DFT results

## La-doped wurtzite AlN with La on 8.33% of cation sites, relaxed lattice parameters and positions (zero stress), one Al44La4N48 SQS, no configurational averaging
r2SCAN+rVV10 results
remark: not checked against measurements
lattice parameter a: 3.179 Å
unit-cell dimension along the c axis: 5.075 Å

## monoclinic HfO2, point defect V_O, 3-fold Hf-coordinated O site, mean distance 2.08 Å, total magnetic moment 1 μB for q = +1 and 0 μB for q = 0, metastable configuration for q = 0
hybrid DFT (HSE06) results
remark: the host also self-traps holes; such energies were too low in their lab check
vertical optical emission energy, defect to valence band, charge 0 before capture: 3.04 eV
vertical absorption energy for exciting a valence band electron to the defect at charge +1: 5.12 eV